r2SCAN+rVV10 gives the band of the O-H stretch of hydrogen-bonded OH bonded to Si (the lower in wavenumber of 2 such; one mode per cell) at the reacting site before the step O-H* + O-SiCl3* → (O)2SiCl2* + HCl (earlier: SiCl4 binds at O-H and loses Cl as HCl) on amorphous SiO2 surface model (OH coverage = 4.1 nm⁻²) (1.5 nm² surface cell) (remark: such values missed their lab check in r2SCAN+rVV10; one small patch, and a learned potential made the glass; rough for a hydrogen-bonded group) an anharmonic wavenumber (Morse estimate) of 3249 cm-1.
r2SCAN+rVV10 predicts that an inhibitor layer of trimethoxy(phenyl)silane (bound by SiPh(OMe)3 → SiC8H11O2* + CH3O*) on bare TiN(100) (1.78 nm² cell, 0.6 molecules per nm²) has a fraction of the surface covered by the molecules' van der Waals spheres of 0.41, a diameter of the widest opening of 8.5 Å and a mean height of the molecules' top atoms above the surface of 4.1 Å.
optB86b-vdW predicts that monolayer H-MoTe2 on a polar monolayer of α-In2Se3 (2×2 on √3×√3 cells, rotated by 30°, the polar layer strained to fit, the polar layer's dipole towards H-MoTe2, which lies on its fourfold side) (remark: not checked against measurements) has a valence band offset (H-MoTe2's edge minus the polar layer's) of 0.173 eV, a valence band edge of H-MoTe2 relative to the vacuum below the polar layer of -6.288 eV, a conduction band offset (H-MoTe2's edge minus the polar layer's) of 0.384 eV and a conduction band edge of H-MoTe2 relative to the vacuum below the polar layer of -5.145 eV.
HSE06 on r2SCAN+rVV10 geometries predicts that the 180° polarization domain wall on (11-20) in wurtzite-structure AlN (armchair IDB, ε_11 = ε_22 = +3% (3 = polar axis)) (remark: not checked against measurements; small changes of the gap are unreliable) has a computed band gap (of a single domain, on the supercell's k-mesh) of 4.99 eV, a computed band gap (with the walls, on the supercell's k-mesh) of 4.88 eV, a valence band edge relative to a single domain's of 0.08 eV and a conduction band edge relative to a single domain's of -0.03 eV.
r2SCAN+rVV10 gives Cl on S's site in free-standing monolayer PdS2 (pentagonal) (remark: a lower bound, as the guest's own compounds aren't counted; not checked against measurements) a formation energy when neutral (S-rich, with Cl from Cl2 gas) of 0.35 eV and a formation energy when neutral (Pd-rich, with Cl from Cl2 gas) of 0.03 eV.
scalar-relativistic r2SCAN predicts that an isolated pair of neutral Si and Fe atoms (lowest electronic state found, spin-unrestricted) (remark: spin-contaminated, so the true ground state's may differ) has a net number of unpaired spins (1.8 Å apart) of 2 and a net number of unpaired spins (2 Å apart) of 2.
r²SCAN gives an H atom (neighbours In at 1.83 Å (which has 4 O), In at 1.97 Å (4 O); nearest O at 2.40 and 2.46 Å) at interstitial H (charge -1; as H on metal; nearest metals In at 1.8 Å, In at 2.0 Å, Ga at 2.4 Å, In at 2.9 Å and In at 3.5 Å) in In-Ga-O in the amorphous phase (In:Ga at. ratio 3:1) (remark: such values missed their lab check, which had only other elements; a learned potential made the glass; usually not the lowest form at this charge; includes a lasting rearrangement of the glass; the sign means little, as η is near 1) a quadrupole coupling C_Q of ²H of 0.040 MHz and a field-gradient asymmetry η of 0.90.
PBEsol (partly with r2SCAN force constants) + T-matrix and Boltzmann transport predicts that As on Ga's site in alpha-Ga2O3 (R-3c) (charge +2, no free-carrier scattering, 1e20 defects/cm³, 300 K, relaxation-time approximation) (remark: the same calculation in r2SCAN missed its lab check on dopants that give free carriers; the defect's scattering is probably a little low) has a phonon frequency (below which 50% of the heat is carried) of 2.4 THz and a phonon mean free path (below which 50% of the heat is carried) of 65 nm.
r2SCAN+rVV10//rev-vdW-DF2 gives the surface reaction Al(CH3)3* + TiI4* → Al(CH3)3I* + TiI3* on the Al-terminated γ-TiAl(110) surface (remark: this method puts whole depositions too far uphill; the energy of spin polarization is rev-vdW-DF2's; an adsorbed state has a lower form, perhaps behind a barrier; the slab's lower magnetic state isn't used) a reaction energy (each species adsorbed separately) of -1.13 eV.
r2SCAN+rVV10 predicts that monoclinic (P21/c) HfO2 with Al on 12.5% of the cation sites and compensating vacancies on 3.12% of the O sites, with the dopants filling adjacent cation planes in turn, normal to the polar phase's c axis (stress-free, Hf28Al4O62 cell) has a density of 9.377 g/cm³ and an effective polar phonon frequency of 339 cm-1.
optB88-vdW//r2SCAN+rVV10 gives tricarbonyl(trimethylenemethane)ruthenium adsorbed on wurtzite CoO(0001) with 5.7 bridging OH per nm² (a model of cobalt's native oxide) (1.40 nm² cell) (remark: not checked against measurements; this method nearly closes the oxide's gap) a molecular adsorption energy (negative if bound) of -0.66 eV.
HSE06 on r2SCAN geometries gives an O atom (neighbours Ga at 1.89 Å (which has 5 O), Ga at 1.93 Å (5 O), In at 2.33 Å (4 O), In at 2.35 Å (6 O); 3.44 Å from the defect) at an O vacancy (charge +1; the missing O was bonded to 4 In; nearest metals In at 2.2 Å, In at 2.2 Å, In at 2.3 Å, In at 2.3 Å and Ga at 3.8 Å) in a-In–Ga–Zn–O with cation ratio In:Ga:Zn = 3:1:1 (remark: not checked against measurements; a learned potential made the glass; it may ionize in a larger cell; this form is never the stable one in HSE06) an isotropic ¹⁷O hyperfine coupling of -39.5 MHz, a principal ¹⁷O hyperfine value (smallest in size) of -32.8 MHz, a principal ¹⁷O hyperfine value (middle in size) of -32.9 MHz and a principal ¹⁷O hyperfine value (largest in size) of -52.9 MHz.
LAK on r2SCAN geometries predicts that an O atom (bonded to 2 In and 2 Zn; 2.88 Å from the defect) at interstitial H (charge -1; as H on metal; nearest metals Zn at 1.6 Å, Ga at 2.0 Å, Zn at 2.2 Å, Zn at 2.8 Å and Ga at 2.9 Å) in a-InGaZnO4 (cooling rate 3 K/ps) (remark: such values missed their lab check; a learned potential made the glass; usually not the lowest form at this charge) has a quadrupole coupling C_Q of ¹⁷O of 3.53 MHz.
PBEsol on r2SCAN+rVV10 geometries gives a free-standing (001) film of 6 cation layers cut from polar orthorhombic (Pca21) Hf0.5Zr0.5O2 (polar axis c, Hf and Zr in alternate planes, 1×2 cell, with 2 × (OH⁻ added on the positive face and H⁺ added on the negative face), doped with 2 N for O and 1 O vacancy per 53 Å² cell, dopants in the middle layers) (remark: not checked against measurements; includes the doped film's leaving its phase; sensitive to the arrangement of H; its sign can depend on which middle layer the dopants took) a change on doping in the vacuum-level step (polarization's positive face minus polarization's negative face) of -1.72 eV.
transition-state theory on r2SCAN+rVV10 predicts that the reaction O-H* + SiH4 → O-SiH3* + H2 on amorphous Al2O3 film surface with an areal OH density of 7.2/nm² (1.11 nm² surface unit cell, gas-phase pressure of 10 Pa) (remark: this method missed its lab check on sticking probabilities; a higher saddle may lie on the way; an unconfirmed saddle; an upper limit; from a constrained structure, not a true saddle; includes a surface proton's move; one patch of a glass that a learned potential made; other bonds change too; the slab has a lower form) has a log10 of the net rate per site in s⁻¹, ignoring competing reactions (150 °C) of -2.5, a log10 of the net rate per site in s⁻¹, ignoring competing reactions (250 °C) of -1.8, a log10 of the net rate per site in s⁻¹, ignoring competing reactions (350 °C) of -1.3 and a log10 of the net rate per site in s⁻¹, ignoring competing reactions (450 °C) of -0.9.
ωB97M-V//PBE0-D3(BJ) predicts that the gas-phase reaction SnMe3(NSi2H6) → SnMe3 + NSi2H6 (NSi2H6: disilylamido) (remark: not checked against measurements) has a bond dissociation enthalpy at 298 K of 367.8 kJ/mol, a Gibbs energy of reaction at 298 K and 1 bar of 312 kJ/mol, a Gibbs energy of reaction at 500 K and 1 bar of 273 kJ/mol and a Gibbs energy of reaction at 700 K and 1 bar of 236 kJ/mol.